Calculated properties

scalar-relativistic ωB97M-V run on an isolated pair of neutral Kr and Pt atoms, lowest electronic state found, relative to the separate atoms (remark: not checked against measurements) finished: interaction energy at a separation of 0.35 Å = 9567.4 eV, interaction energy at a separation of 0.4 Å = 6591.1 eV, interaction energy at a separation of 0.45 Å = 4646.4 eV, interaction energy at a separation of 0.5 Å = 3302.2 eV, interaction energy at a separation of 0.6 Å = 1749.7 eV, interaction energy at a separation of 0.7 Å = 1005.9 eV
harmonic transition-state theory on r2SCAN+rVV10//rev-vdW-DF2 run on the reaction NH* → H* + N* on Ir(211) (remark: the same calculation in rev-vdW-DF2 missed its lab check on barriers) finished: log10 of the forward rate constant in s⁻¹ at 200 °C = 2.4, log10 of the forward rate constant in s⁻¹ at 300 °C = 4.2, log10 of the forward rate constant in s⁻¹ at 400 °C = 5.5, log₁₀(k_−1/s⁻¹), reverse step, per site with θ = 1 for each reacting adsorbate, T = 300 °C = 1.3
HSE06 run on cuprite Cu₂O, copper-site molybdenum finished: most positive thermodynamically stable charge state = 2 e, lowest charge state that is stable = -1 e
PBEsol run on Cu [Fm-3m, No. 225], Ta on Cu's site at the 1/2⟨110⟩ edge dislocation, slip vector 1/2⟨110⟩ on (111), line sense along ⟨112⟩, one defect per 8.7 Å of dislocation length finished: shortest interatomic distance to Ta in the bulk crystal = 2.58 Å, Lowdin charge of Ta, bulk = -0.59 e